{"compound": "ordered AlP₀.₅As₀.₅", "space_group": "C222, orthorhombic", "system": "Sn_As defect (site 2 of 2), site fraction 1/18", "method": "r2SCAN", "remark": "doubtful", "computed largest eigenvalue gap in the neighborhood of the Fermi level [eV]": 0.950}
{"compound": "CaCl₆Li₂Mg", "space_group": "R3, rhombohedral", "system": "Zn_Mg defect, site fraction 1/4", "method": "r²SCAN+D3(BJ)-ATM", "computed largest eigenvalue gap in the neighborhood of the Fermi level [eV]": 5.364, "computed gap between the highest occupied and lowest unoccupied levels [eV]": 5.364}